[r2SCAN] CdI2-type PdTe₂: density = 7.99 g/cm³, energy above competing phases = -54 meV/atom, cohesive energy = 3.21 eV/atom, states at Fermi level = 0.47 per eV per atom; vs experimental value: density = 8.3 g/cm³ (Cd(OH)2 (C6) type, single crystal, X-ray density)
[r2SCAN] YMg2Ni (space group Cmcm): density = 3.76 g/cm³, energy above competing phases = -3 meV/atom, cohesive energy = 3.27 eV/atom, states at Fermi level = 0.50 per eV per atom
[r2SCAN] monoclinic CsHf₄O₇N (space group Cm): density = 8.48 g/cm³, energy above competing phases = 13 meV/atom, cohesive energy = 7.19 eV/atom
[r2SCAN] tetragonal Fe₃CoAl₄ (space group P4/mmm): density = 5.68 g/cm³, energy above competing phases = 23 meV/atom, cohesive energy = 4.43 eV/atom, states at Fermi level = 0.24 per eV per atom
[r2SCAN+rVV10] hexagonal CsZr₃Bi₅ (space group P6/mmm): density = 8.00 g/cm³, cohesive energy = 3.92 eV/atom, states at Fermi level = 0.475 per eV per atom
[r2SCAN] LuCo2P2 (space group I4/mmm): density = 8.89 g/cm³, energy above competing phases = 7 meV/atom, cohesive energy = 5.09 eV/atom, states at Fermi level = 0.29 per eV per atom
[r2SCAN+rVV10] orthorhombic Y₅Th₂Sc₂ (space group Cmcm): density = 5.93 g/cm³, energy above competing phases = 79 meV/atom, cohesive energy = 4.67 eV/atom, states at Fermi level = 1.44 per eV per atom
[r2SCAN+rVV10] monoclinic SnGeO₂F₄ (space group P2₁/c): density = 5.63 g/cm³, energy above competing phases = 67 meV/atom, cohesive energy = 4.37 eV/atom
[r2SCAN+rVV10] orthorhombic GeTe (space group Pnma): density = 5.84 g/cm³, energy above competing phases = 58 meV/atom, cohesive energy = 3.28 eV/atom; vs experimental value: GeTe (R3m): density = 6.19 g/cm³ (298 K), cohesive energy = 589 kJ/mol (heats of formation)
[r2SCAN] monoclinic K₂SnCl₄ (space group Cc): density = 2.72 g/cm³, energy above competing phases = 2 meV/atom, cohesive energy = 3.24 eV/atom
[r2SCAN] monoclinic Hf₃Ti₃C₅O (space group Cm): density = 9.25 g/cm³, energy above competing phases = 38 meV/atom, cohesive energy = 7.52 eV/atom, states at Fermi level = 0.23 per eV per atom
[r2SCAN] orthorhombic CaPrGe₃ (space group Cmcm): density = 5.53 g/cm³, energy above competing phases = 74 meV/atom, states at Fermi level = 0.37 per eV per atom